DFT results

Task: estimate the vdW-DF3-opt1 result for Pt2Sn3 in P63/mmc.
Answer: N(E) within ~0.4 eV of E$_F$ 0.343 states/eV per atom

Task: estimate the HSE06 result for a neutral vacant yttrium site (12-fold site) in Y$_2$Pd$_5$Si$_2$ in No. 123 (36 atoms/cell).
Answer: N(E) within ~0.4 eV of E$_F$ 0.360 states/eV per atom

Task: estimate the PBEsol result for the (110) facet of MgHfPtPd in No. 216 (thickness t = 11.4 Å).
Answer: specific surface energy 1.55 J m-2

Q: What does r2SCAN+D3(BJ) give for a neutral vacant barium site in Ba$_2$LuBiO$_6$ in No. 225 (supercell size: 30 atoms, reference: pure elements)?
A: The formation energy is 10.15 eV.

Task: estimate the SevenNet-l3i5 (machine-learned potential) result for the (10$\bar{1}$0) facet of Y$_6$RuGa$_2$ in No. 189 (thickness t = 6.7 Å).
Answer: specific surface energy 0.77 J m-2

Task: estimate the rev-vdW-DF2 result for PbSn$_4$STe$_4$ in No. 139.
Answer: K$_0$ 41 GPa

Task: estimate the MS-PBEl result for UK₂Br₆ in Fm3̄m.
Answer: largest local magnetic moment (spin contribution) 2.057 μB

Q: What does r²SCAN give for substitutional carbon on the nitrogen site in TaMoN in No. 8 (site fraction 1/12)?
A: The N(E) within ~0.4 eV of E$_F$ is 0.551 states/eV per atom.